Simulation summary

B in place of one Si atom in the top plane of the Si-terminated C49-TiSi2(021) surface, axes a < c < b
functional: BEEF-vdW on rescaled rev-vdW-DF2 geometries
remark: the same calculation in rev-vdW-DF2 missed its lab check on pure metals; the real surface would probably be partly covered by its own adatoms
formation energy of substitutional B at the Si site relative to BH$_{3}$(g) − 3/2 H$_{2}$(g) and Si(s): 0.14 eV
segregation energy E$_{seg}$ with respect to the same type of site at a depth of 5.4 Å (negative if this site is favoured): 0.52 eV

Si-terminated (112) slab of tetragonal MoSi$_{2}$ with Ru substituted at one Si site 0.5 Å below the surface
functional: RPBE on rescaled rev-vdW-DF2 geometries
remark: the same calculation in rev-vdW-DF2 missed its lab check on pure metals; metastable, as a structure with a displaced host atom lies lower
substitution energy E$_{sub}$ (Ru on the Si site, elemental solid reference states): 0.77 eV
segregation energy E$_{seg}$ with respect to the same type of site at a depth of 4.4 Å (negative if this site is favoured): -1.65 eV